Simulation summary

According to TASK, Na2CdBr4 [Cmmm] (remark: doubtful) has a directionally averaged hole effective mass (harmonic mean) of 2.899 mₑ.

According to LDA, potassium orthovanadate (K3VO4) [Imm2] has a directionally averaged hole effective mass (harmonic mean) of 2.558 mₑ.